Calculated properties

| Crystal | Symmetry | Case | Functional | Remark | Thermodynamic transition level ε(0/-1) relative to the valence band maximum at a hydrostatic volumetric strain of -1.5% [eV] | Thermodynamic transition level ε(0/-1) relative to the valence band maximum at a hydrostatic volumetric strain of +1.5% [eV] | (0/-1) charge transition level above the VBM at -2% biaxial strain in the (001) plane [eV] | (0/-1) charge transition level above the VBM at +2% biaxial strain in the (001) plane [eV] | Thermodynamic transition level (0/-1) relative to the valence band maximum, uniaxial stress along [100] giving -1% strain, energetically preferred orientation [eV] | Thermodynamic transition level (0/-1) relative to the valence band maximum, uniaxial stress along [100] giving +1% strain, energetically preferred orientation [eV] |
|---|---|---|---|---|---|---|---|---|---|---|
| alpha-quartz silica | P3₂21 | gallium–sulfur defect pair (Ga_{Si}–S_{O}), most stable geometry for each charge state | HSE | the supercell may bias an open shell's anisotropy; not checked against measurements | 2.826 | 2.773 | 2.868 | 2.713 | 2.824 | 2.776 |